Simulation summary

Task: estimate the PBEsol result for the (11-20) surface of wurtzite SiGe (P6$_{3}$mc) (d$_{slab}$ = 3.9 Å, hydrogen termination).
Answer: ionization potential 5.51 eV

Task: estimate the PBE+D3(BJ) result for monoclinic HfVS$_{4}$ (P2/m).
Answer: average spacing between adjacent layers 5.582 Å

Task: estimate the LAK result for the (1 1 0) surface of cubic HgTe (F-43m) (thickness t = 14.1 Å).
Answer: electron affinity 4.61 eV
In experiments on HgTe (F-43m), the electron affinity is 5.5 eV.

Task: estimate the optB88-vdW result for a V$_\text{Si}$[0] center (next to 1 Si and 3 Sn) in trigonal SnSi$_{2}$ (P3m1) (24-atom supercell, Si-rich conditions) (remark: doubtful: it includes the strain energy of another functional's geometry).
Answer: formation energy 1.21 eV

Q: What does PBE give for the (1 0 0) surface of orthorhombic Cu$_{2}$MoTi (Pmn2$_{1}$) (thickness t = 8.8 Å)?
A: The E$_{surf}$ is 1.62 J/m^2.

Task: estimate the PBEsol result for the (10-10) surface of wurtzite CuI (P6$_{3}$mc) (thickness t = 10.9 Å).
Answer: average nearest-neighbor distance 2.535 Å, film thickness measured between the outermost atomic centers 8.765 Å and minimum distance between any two atoms 2.481 Å

Task: estimate the PBEsol result for orthorhombic NbTa$_{2}$C$_{3}$ (Immm).
Answer: unit-cell edge length a 3.142 Å, lattice parameter b 4.444 Å, c-axis lattice parameter 9.427 Å, ρ 12.39 g/cc, average nearest-neighbor distance 2.216 Å and minimum distance between any two atoms 2.213 Å

Task: estimate the optB88-vdW result for the (0 1 0) surface of orthorhombic Ru$_{2}$RbGe$_{2}$ (Fddd) (thickness t = 5.3 Å) (remark: doubtful: it includes the strain energy of another functional's geometry).
Answer: E$_{surf}$ 1.17 J/m^2

Task: estimate the PBEsol result for the (1 1 0) surface of tetragonal NiMnCoFe (P4mm) (thickness t = 8.2 Å).
Answer: workfunction 4.48 eV

Task: estimate the r2SCAN result for TaNb2Cr3N6 (P31m).
Answer: total magnetic moment per atom 0.39 Bohr magnetons per atom

Task: estimate the PBE result for the (11-20) surface of trigonal CuScS$_{2}$ (P3m1) (thickness t = 7.4 Å).
Answer: electron affinity 3.59 eV

Task: estimate the LDA (VWN) result for the (1 1 0) surface of orthorhombic Ni$_{2}$PtFe (Pmmm) (thickness t = 8.4 Å) (remark: doubtful: it includes the strain energy of another functional's geometry).
Answer: E$_{surf}$ 2.28 J/m^2